DFT results

[r²SCAN+rVV10] a-SiO2 surface at a coverage of 4.1 OH/nm², band of the antisymmetric C-H stretch of CH3 bonded to N (mixed with the symmetric C-H stretch of CH3 bonded to C; 7 modes per cell) at the reacting site after the step O-H* + Hf(NEtMe)4 → O-Hf(NEtMe)3* + HNEtMe, 1.5 nm² cell (remark: such values missed their lab check in r2SCAN+rVV10; one small patch, and a learned potential made the glass; the product may have lower forms): intensity-weighted ⟨ν̃_harm⟩ = 3012 cm^-1, Morse-corrected vibrational frequency = 2881 cm^-1, harmonic frequency with H replaced by D = 2222 cm^-1
[r²SCAN+rVV10] AlN(10-10) slab with a single H adsorbed on every top-layer N and a single NH2 on every top-layer Al, band of the Al-N stretch of NH2 bonded to Al (mixed with the motion of the slab's own bonds; 2 modes per cell) at the reacting site before the step N-H* + SiMe3(NMe2) → N-SiMe3* + HNMe2, 0.9 nm² cell: intensity-weighted ⟨ν̃_harm⟩ = 733 cm^-1, harmonic frequency with H replaced by D = 706 cm^-1
[r²SCAN+rVV10] H/Si(100)-(2×1) at 1 ML coverage (one H on each dimerized Si), band of the Si-H stretch of SiH bonded to three Si (2 modes per cell) at the reacting site before the step Si-H* + SiMe3Cl → Si-SiMe3* + HCl, 1.2 nm² cell: intensity-weighted ⟨ν̃_harm⟩ = 2156 cm^-1, Morse-corrected vibrational frequency = 2075 cm^-1, harmonic frequency with H replaced by D = 1551 cm^-1
[r²SCAN+rVV10] NH2/NH-terminated β-Si3N4(0001) (6.0 NH2 nm⁻², 6.0 NH nm⁻²), band of the rock of NH2 bonded to Si (the lower in wavenumber of 2 such; one mode per cell) at the reacting site after the step N-MoF5* + NH3 → N-MoF4(NH2)* + HF (earlier: MoF6 binds at N-H and loses F as HF; one surface proton had also moved), 1.5 nm² cell (remark: such values missed their lab check in r2SCAN+rVV10; the product may have lower forms; less sure, as it couples to atoms that were held): harmonic frequency = 788 cm^-1
[HSE06 at r²SCAN's lattice] monoclinic HfO2 [P2_1/c], F-H pair (F_i–H_i), charge 0, C1 symmetry, local vibrational mode: the highest of 2, mainly a stretch of O-H: harmonic vibrational frequency = 3670 cm^-1
[HSE06 at r²SCAN's lattice] corundum (Al2O3), C-N pair (C_O–N_O), charge +3, C1 symmetry, local vibrational mode: the highest of 2, shared by the defect's C and N (remark: its lab check passed, but had no case like this): harmonic vibrational frequency = 1537 cm^-1
[DFT-PBEsol] Ge(100)-(2×1), with one OH and one H on each dimer, and every OH on the same side of the row, band of the antisymmetric Hf-N stretch of N bonded to two C and Hf (mixed with the rock of CH3 bonded to N; skeletal bend at N bonded to two C and Hf; one mode per cell) at the reacting site after the step O-H* + Hf(NEtMe)4 → O-Hf(NEtMe)3* + HNEtMe, 1.3 nm² cell (remark: the product may have lower forms): harmonic frequency = 497 cm^-1
[rev-vdW-DF2] H-saturated Si0.5Ge0.5(100)-(2×1) with one H per dimerized surface atom, band of the rock of CH3 bonded to Si (the highest in wavenumber of 3 such; 3 modes per cell) at the reacting site after the step Si-H* + SiMe3(NMe2) → Si-SiMe3* + HNMe2, 1.2 nm² cell (remark: one random arrangement of the alloy; the product may have lower forms): intensity-weighted ⟨ν̃_harm⟩ = 828 cm^-1
[DFT-r2SCAN] hexagonal GaN, Si-N pair (Si_Ga–N_i), charge 0, Cs symmetry, local vibrational mode: the 8th highest of 11, in a phonon gap (remark: its lab check passed, but had no case like this): harmonic vibrational frequency = 498 cm^-1, harmonic LVM frequency (defect nitrogen as ¹⁵N instead of ¹⁴N) = 495 cm^-1, harmonic frequency with the defect's ²⁸Si replaced by ³⁰Si = 497 cm^-1
[DFT-r2SCAN] 4H-SiC, C-C pair (C_Si–C_Si), 4H polytype, charge +2, C1 symmetry, local vibrational mode: the 2nd highest of 4 found about its light atoms (remark: the structure may be metastable in r2SCAN; the structure changed as it relaxed; further local modes may be missing; may lie within the host's longitudinal optical band): harmonic vibrational frequency = 1003 cm^-1, harmonic frequency with both ¹²C atoms of the defect replaced by ¹³C = 983 cm^-1